Calculated properties

With DFT-r2SCAN, we obtain for Y2Pt2In3 (space group No. 12) an unscreened plasma energy of the conduction electrons of 4.08 eV, a smallest principal Drude plasma energy ħω_p of 3.76 eV, a lowest bulk plasmon energy of 12.49 eV, a quasi-static Q_LSPR (−ε_1/ε_2) at 633 nm of 0.29, a solar absorptance at zero transmittance of 40 % and a visible light transmittance of a 10 nm film of 29 %. Calculations on MgZr2N3 (space group Pnma) with DFT-r2SCAN yield a real permittivity ε′ at 633 nm of -0.74 and an imaginary permittivity ε″ at 633 nm of 2.1. Calculations on MgNiRuSi (space group No. 216) with DFT-r2SCAN yield an E_form of -0.39 eV per atom. Calculations on NaBaAg2Te4 (space group I4mm) with r2SCAN+rVV10 yield an E_form of -0.80 eV per atom. Calculations on Rh2PtZn3 (space group No. 164) with DFT-r2SCAN yield an interband part of Im ε(ω) at a photon energy of 0.5 eV of 27, an interband part of Im ε(ω) at a photon energy of 0.75 eV of 17, an interband part of Im ε(ω) at a photon energy of 1 eV of 17, an interband part of Im ε(ω) at a photon energy of 1.25 eV of 15, an interband part of Im ε(ω) at a photon energy of 1.5 eV of 16 and an interband part of Im ε(ω) at a photon energy of 2 eV of 18. With r2SCAN+U, we obtain for Na4Ni7(PO4)6 (space group No. 8) an energy separation to the next valence band of the same spin of 0.00 eV. With r2SCAN+U, we obtain for MgFeTiO4 (space group No. 91) an E_form of -2.73 eV per atom. With DFT-r2SCAN, we obtain for BaAgAu2Sn (space group No. 119) a per-atom electron population of the occupied Sn(5s) states of 1.7, a normalized first moment of the occupied Sn 5s projected density of states about E_F of -7.18 eV, a per-atom electron population of the occupied Sn(5p) states of 3.2 and a normalized first moment of the occupied Sn 5p projected density of states about E_F of -2.83 eV.